| Formula | Symmetry | Case | Theory | Remark | Result |
|---|---|---|---|---|---|
| bare Ru(0001) versus methylated amorphous SiO2 (a model of SiOCH), with 2.8 Si-CH3 and 1.4 OH per nm² | - | initial uptake of tricarbonyl(2,3-dimethylbutadiene)ruthenium after the inhibitor trimethoxy(propyl)silane (100 Pa; a full layer wherever it stays), precursor at 10 Pa | transition-state theory on rev-vdW-DF2//r2SCAN+rVV10 (no better than guessing on published processes) | this method missed its lab check on sticking probabilities; first steps on ideal surfaces, not a film's selectivity; one patch of a glass that a learned potential made; the limits are for a further step that takes 1 s or no time; the slab may have a lower form; this approach missed its lab check on selectivity; uptake on Ru(0001) may be too high; uptake on SiOCH may be too low | lower estimate of log10 of the relative uptake rate, Ru(0001) vs. SiOCH, at T = 250 °C -5.4; lower estimate of log10 of the relative uptake rate, Ru(0001) vs. SiOCH, at T = 350 °C -4.5; upper limit of log10 of the uptake rate on Ru(0001) over that on SiOCH at 250 °C -2.9; upper limit of log10 of the uptake rate on Ru(0001) over that on SiOCH at 350 °C -2.1 |
| gas-phase negative ion formation via e⁻ + SbF2Br → SbF2⁻ + Br | - | - | B2GP-PLYP-D3(BJ)//ωB97X-D3(BJ) | not checked against measurements | 0 K thermochemical threshold energy 1.67 eV |
| SiO2/Si0.75Ge0.25(001) strained to Si | - | Si dangling bond (backed by two Si and one Ge, a model of the Pb1 centre) near the interface, 1.0 Å into the Si0.75Ge0.25 from interface 1, total charge 0, reaction: Si• + H2 → Si-H + H | r²SCAN | one path at one site in one model; the same calculation in HSE06 missed its lab check | ΔE‡ (forward) 1.22 eV; reverse barrier 0.08 eV; total-energy change from initial to final state 1.14 eV |
| dissociation of adsorbed CH3CCH3 into adsorbed CH3CCH2 and an adsorbed H atom on Al-terminated γ-TiAl(110) | - | - | harmonic transition-state theory on rev-vdW-DF2 | this method missed its lab check on barriers | log10(k1/s⁻¹), forward step, T = 200 °C 5.5; log10(k1/s⁻¹), forward step, T = 300 °C 6.9; log10(k1/s⁻¹), forward step, T = 400 °C 7.8; log10 of the reverse rate constant in s⁻¹ at 300 °C, per site at unit coverages 1.3 |
| Si(110):H with one Si–H bond per top-layer atom | - | reaction Si-H* + SiH4 → Si-SiH3* + H2, supercell area of 1.25 nm² | r2SCAN+rVV10 | - | H-H separation at the saddle point (bond formed in the reaction) 1.11 Å; Si-Si separation at the saddle point (bond formed in the reaction) 2.74 Å; shorter of the two scissile silicon–hydrogen bond distances at the transition state 1.69 Å; silicon–hydrogen distance in the transition state for the longer of the two such bonds broken in the reaction 1.90 Å; lower bound on the magnitude of the imaginary vibrational frequency at the transition state 1434 cm⁻¹; ZPE correction to ETS (reference: separated reactants) -0.02 eV |
| one Re atom on free-standing pristine monolayer 1H-MoSe2 | - | at the transition state for passing through | r2SCAN+rVV10 | - | distortion energy of the sheet 2.94 eV |
| one Ga atom on free-standing graphene with a 21.8° tilt boundary of pentagons and heptagons | - | - | RPBE on r2SCAN+rVV10 geometries | the same calculation in r2SCAN+rVV10 missed its lab check | binding strength at the deepest site, measured from the isolated atom (positive if bound) 1.13 eV; penetration transition-state energy vs. free atom 5.93 eV; energy relative to an adatom on the pristine sheet at its deepest site -0.65 eV; relative energy of the pass-through transition state (zero: adatom on pristine sheet) 6.41 eV |
| polar orthorhombic (Pca21) HfO2 with La on 6.25% of the cation sites, Ce on 3.12% of the cation sites and compensating vacancies on 1.56% of the O sites | - | stress-free, one quasi-random Hf29La2CeO63 cell, uniform polarization reversal with oxygen crossing the cation planes, through Pbcm | r2SCAN+rVV10 | - | average relative displacement of anions and cations on polarization reversal 0.728 Å; path-averaged Z* per anion -2.04 e |
| OH-terminated α-Al2O3(0001) with 15.3 bridging OH nm⁻² | - | band of the antisymmetric Si-H stretch of SiH3 bonded to O (2 modes per cell) at the reacting site after the step O-H* + SiH3(NSi2H6) → O-SiH3* + disilazane, simulation cell of 1.4 nm² | rev-vdW-DF2 | the product may have lower forms | avg. bond length (stretching bonds) 1.499 Å |
| gaseous SBr | - | name: sulfur monobromide | ωB97X-D3(BJ) | - | zero-point energy EZP 0.030 eV; harmonic frequency 485 cm⁻¹ |
| amorphous SiO2 with 4.1 OH per nm² | - | reaction O-H* + Hf(NEtMe)4 → O-Hf(NEtMe)3* + HNEtMe (Hf(NEtMe)4 = tetrakis(ethylmethylamido)hafnium) at a full inhibitor layer of (dimethylamino)trimethylsilane (bound by SiMe3(NMe2) + H* → SiC3H9* + C2H7N; 2.8 per nm²), 1.45 nm² cell | HSE06-D3(BJ)//r2SCAN+rVV10 | not checked against measurements; one patch of a glass that a learned potential made; the slab has a lower form | final-state energy with products adsorbed, relative to reactants at infinite separation 0.80 eV |
| hydroxylated (001) face of anatase-phase TiO2 bearing 4.7 terminal OH groups per square nanometer | - | C atom (in C9H21O6Ti; bonded to H, O and 2 C; one of 2 alike) of the adsorbed product of the step O-Ti(OiPr)3* + O3 → O-Ti(OiPr)2(OCMe2-OOOH)* (earlier: Ti(OiPr)4 binds at O-H and loses OiPr as iPrOH), coverage 0.78 × 10¹⁴ cm⁻² | HSE06 ΔSCF on r2SCAN+rVV10 geometries | its lab check passed, but had no case like this; the real surface's full reconstruction is left out; the product may have lower forms | binding energy Eb of the carbon 1s level with respect to the vacuum level of the surface without adsorbates (calibrated to one measured line) 291.35 eV |
| N impurity at the bcc Mo Σ9 (221)[1-10] symmetric tilt GB | - | interstitially segregated, 1.12 solute atoms per square nanometre | r2SCAN + Landauer transport | this method missed its lab check on pure metals' clean boundaries; may not be converged | change in specific resistance relative to the clean grain boundary 0.025 fΩ m²; ASR (area-specific resistance) 0.918 fΩ m²; mean probability of electron backscattering at the interface 52.3 %; area-normalised Landauer conductance, G/A 0.5702 ×10¹⁵ S/m² |
| porous organosilica glass (SiCOH) with Me/Si = 2/3 (simulation cell: Si27C18O45H54) | - | one CH4 molecule, one amorphous cell, at the diffusion path's bottleneck, nearest atom 2.71 Å from its center in the gas-free matrix, minimum penetrant–matrix distance H–H 2.41 Å | r2SCAN+rVV10 | not checked against measurements; the glass is a bond-switching model; the gas only turns or shifts at the saddle; one of the path's saddles is unconfirmed, so the barrier may be too low; a lower path may be missing | activation energy for permeation, from the gas phase to the top of the easiest path through the glass -0.11 eV; diffusion activation energy ED (maximum along the most favourable pathway through the glass, measured from the most stable site) 0.12 eV; ZPE correction to the activation energy of permeation 0.03 eV |
| O vacancy with added H near the amorphous SiO2/amorphous InGaZnO4 interface (model 2) | - | 2.3 Å deep in a-InGaZnO4, measured from interface 1 | r²SCAN | one site in one model; the defect moves or rebonds away from this site; an unsure charge correction; a lower structure may be missing; the passivant doesn't stay bonded at the defect; a nearby site is lower; a lower state of another sort isn't counted; includes a wider rearrangement of the stack; not checked against measurements | Eb (positive if bound) vs. interstitial H 5.0 Å into amorphous InGaZnO4, EF at the valence band maximum of amorphous InGaZnO4 -0.01 eV; E_bind (> 0 if bound) relative to interstitial H 5.0 Å into amorphous InGaZnO4, EF at mid-gap (a-InGaZnO4) -0.01 eV; hydrogen binding energy with respect to interstitial H 5.0 Å into amorphous InGaZnO4 (positive = bound), Fermi level at the conduction-band minimum of amorphous InGaZnO4 -0.01 eV |
| pristine (111) facet of Cu | - | ordered monolayer of the amine C6H7N (R-NH2 → RNH2*, R = phenyl), 5.21 molecules/nm², 2 per cell | r2SCAN+rVV10 on rev-vdW-DF2 geometries | not checked against measurements | bare-substrate work function 4.95 eV |
| orthorhombic Cu2GeSe3 | Imm2 | r2SCAN structure, axes a < c < b | LAK + Boltzmann transport with a constant relaxation time | the same calculation in r2SCAN missed its lab check on Hall coefficients for a constant mean free path; its Fermi surface is small, so slight doping could change this greatly; it has a gap, or nearly one, in some functional, so may be no metal; a component's sign depends on the scattering that is assumed; so anisotropic that a polycrystal's value can lie far from the mean | weak-field ordinary Hall coefficient at 295 K with the magnetic field along the a axis -228 ×10⁻¹⁰ m³/C; low-field ordinary Hall constant at 295 K for a field applied along the b direction (positive if hole-like) -44.3 ×10⁻¹⁰ m³/C; ordinary Hall resistivity per unit field ρH/B at 295 K for weak B along c (negative for electron-like conduction) -219 ×10⁻¹⁰ m³/C; directionally averaged low-field Hall coefficient R0 at T = 295 K -164 ×10⁻¹⁰ m³/C |
| gas-phase reaction SnH3(SH) → SnH2 + H2S | - | - | transition-state theory on ωB97M(2)//PBE0-D3(BJ) | not checked against measurements | log10 of the high-pressure-limit rate constant in s⁻¹ at 200 °C -8.3; log10 of the high-pressure-limit rate constant in s⁻¹ at 300 °C -4.5; log10 of the high-pressure-limit rate constant in s⁻¹ at 400 °C -1.8 |
| indium gallium zinc oxide | R3m | indium vacancies, orientationally averaged, ordered configuration, 1×10²⁰ cm⁻³ defects in the -3 charge state, without scattering by free carriers | HSE06 (partly with r2SCAN force constants) + T-matrix and Boltzmann transport | the same calculation in r2SCAN missed its lab check on dopants that give free carriers; the defect's scattering is probably a little low; the real, disordered material conducts heat much less well; probably a little high, from the phonon mesh; a lower structure may have been missed; this charge state may not be the stable one | κL reduction at room temperature 32 %; defect contribution to the thermal resistivity at room temperature 19 m K/kW |
| a Ga dangling bond (backed by three N) near the interface of Al2O3 on Al0.25Ga0.75N(0001) | - | 0.9 Å into the Al0.25Ga0.75N from interface 1, the Ga face, (0001), of Al0.25Ga0.75N against Al2O3, total charge 0, reaction: Ga-H + H2O → Ga-OH + H2 | HISS | one path at one site in one model; not checked against measurements | ΔE‡ (forward) 0.84 eV |
| H interstitial in 1:4:1 (In:Ga:Zn) amorphous In-Ga-Zn oxide | - | number of atoms: 174, sample index: 5 | r2SCAN + transition-state theory | a learned potential made the glass; the activation energy is too high, to judge by measurements | Ea of defect diffusion in charge state +1, 100–400 °C 1.53 eV; base-10 logarithm of the diffusivity prefactor D0 in cm²/s in the +1 charge state, 100–400 °C -0.5 |
| Pca2_1 Hf0.5Zr0.5O2 (011) slab in vacuum (6 cation layers) | - | 1 O²⁻ per 75 Å² in excess on the positive surface with an equal deficit on the negative surface, 1×2 cell, Hf and Zr occupying alternate planes, polar along c | one-shot HSE06 on r2SCAN+rVV10 orbitals and geometries | not checked against measurements; the k-mesh can miss a band edge | EA (bulk band edge, positive polar face) 1.38 eV; χ (bulk CBM, P⁻ surface) 1.09 eV |
| freestanding (11-20)-oriented α-Ga2O3 (corundum structure, R-3c) film 6 cation layers thick | - | H2O adsorbed on both surfaces at 2 per 39 Å² each, indexed to lattice parameters 5.0, 5.0 and 13.4 Å | r2SCAN on r2SCAN+rVV10 geometries | the same calculation in r2SCAN+rVV10 missed its lab check | specific surface energy (mean of both faces, relative to the crystal and free H2O at 0 K) 0.28 J m-2; adsorption energy per H2O relative to the bare film (negative if favorable) -1.625 eV |
| superlattice of alternating rutile TiO2 and ZrO2 layers in the (101) orientation | - | 1 cation layers alternating with 1, unstressed Pc phase | GGA-PBEsol | not checked against measurements | calculated electronic band gap 2.52 eV |
| a-Si3N4 with 4.3 NH2/nm² and 4.3 NH/nm² | - | reaction N-H* + HfCl4 → N-HfCl3* + HCl at a full inhibitor layer of dichlorodimethylsilane (bound by SiMe2Cl2 + H* → SiC2H6Cl* + HCl; 2.6 per nm²), supercell area of 1.16 nm² | ωB97M-V//r2SCAN+rVV10 | not checked against measurements; its edge-sharing tetrahedra may be unusually reactive; one patch of a glass that a learned potential made; the slab has a lower form | transition-state level, with the zero of energy at the separated reactants 0.54 eV; barrier height measured from the adsorbed state 1.33 eV; shift of the transition-state energy by the inhibitor, inhibited less uninhibited surface, each at its best site 1.87 eV; final-state energy with products adsorbed, relative to reactants at infinite separation -0.36 eV; energy of the separated products relative to the separated reactants -0.03 eV |
| H interstitial in 5:1:3 (In:Ga:Zn) amorphous In-Ga-Zn oxide | - | number of atoms: 168, sample index: 3 | DD-PBE0 + transition-state theory with r2SCAN prefactors | a learned potential made the glass; the activation energy is too high, to judge by measurements | Ea of defect diffusion in charge state +1, 100–400 °C 1.23 eV; base-10 logarithm of the diffusivity prefactor D0 in cm²/s in the +1 charge state, 100–400 °C -2.0 |
| Zr (single atom) / free-standing pristine 1L 1T-SnS2 | - | - | rev-vdW-DF2 on r2SCAN+rVV10 geometries | the same calculation in r2SCAN+rVV10 missed its lab check; may not be converged | binding strength at the deepest site, measured from the isolated atom (positive if bound) 9.08 eV; penetration transition-state energy vs. free atom -5.52 eV |
| TS2 for cleavage of the Si–N bond of Si(NH2)3–NH2 (silicon nitride cluster model) by aqueous H3PO4 | - | 3 further explicit waters, etchant at 1 mol/L, associative path; at this point: 2 H transfers | B3LYP-D4/C-PCM | - | d(Si–N) for the bond to the leaving group 1.944 Å; imaginary frequency magnitude 695 cm⁻¹ |
| an extra Ir atom in amorphous HfSiO4 | - | mean over cells' lowest sites | HSE06 on r2SCAN geometries | not checked against measurements; a learned potential made the glass | (3+/2+) level relative to the valence band maximum 2.01 eV; (2+/+) level relative to the valence band maximum 2.52 eV; (+/0) level relative to the valence band maximum 3.47 eV; (0/-) level relative to the valence band maximum 3.52 eV |
| gas-phase electron-impact dissociative ionization e + SiH2(OH) → SiH2⁺ + OH + 2e | - | - | B2GP-PLYP-D3(BJ)//ωB97X-D3(BJ) | not checked against measurements | 0 K thermochemical threshold energy 13.20 eV |
| W in place of one Mo atom 1.5 Å below the Si-terminated Mo3Si(110) surface | - | - | rev-vdW-DF2 | this method missed its lab check on pure metals | energy to replace one molybdenum atom with tungsten using the elemental solids as reservoirs 0.31 eV; E_segr from a like site at 4.1 Å depth to this site (negative if exothermic) -0.04 eV |
| N on O's site in a stack of orthorhombic Hf0.5Zr0.5O2 between TiN(111) electrodes | - | 8.8 Å from the electrode's outer plane at interface 2, in the orthorhombic Hf0.5Zr0.5O2, at a site bonded to 2 Hf + 1 Zr, 6.3×10¹³ per cm² | r²SCAN | one site in one model; far spins add noise; not checked against measurements | defect formation energy at the electrode Fermi level, referenced to N2 and O2 molecules 2.76 eV |